First-principles data

When a (11-20) slab of ScInS2 (R-3m) (d_slab = 7.4 Å) is calculated with PBEsol, the E_vac − E_CBM is 3.52 eV.

We ran r²SCAN on a (101) slab of BeAg2I4 (I-42m) (d_slab = 16.7 Å) and found that its E_vac − E_CBM is 3.15 eV.

We ran vdW-DF3-opt2 on a sheet of La2SnI2 (P-3m1) (3 layers) and found that its E_vac − E_CBM is 4.44 eV.

We ran r²SCAN on a (11-20) slab of Pb2SnSTe2 (P3m1) (d_slab = 4.4 Å) and found that its E_vac − E_CBM is 3.38 eV.